First-principles data

Ga, (010) thin film, about 12 Å thick, with Hg for the outermost Ga
functional: PBE
average nearest-neighbour interatomic distance: 2.794 Å
thickness excluding van der Waals radii: 10.87 Å
substituent–host NN distance in the slab: 3.084 Å

AgAlSeTe in #9, (010)-oriented surface, 4.4 Å film
functional: PBE
average nearest-neighbour interatomic distance: 2.505 Å
distance between the top and bottom atomic planes of the slab: 3.748 Å
minimum atomic pair distance r_min: 2.369 Å

InCu₃O₂ in #166, (0001)-oriented surface, 9.8 Å film
functional: PBEsol
average nearest-neighbour interatomic distance: 1.917 Å
distance between the top and bottom atomic planes of the slab: 7.965 Å
minimum atomic pair distance r_min: 1.816 Å

SnGeSe₄ in #12, 2D form, 1 layer
functional: PBE+D3(BJ)
average nearest-neighbour interatomic distance: 2.612 Å
thickness excluding van der Waals radii: 3.256 Å
cell length a: 3.708 Å
b-axis length: 12.83 Å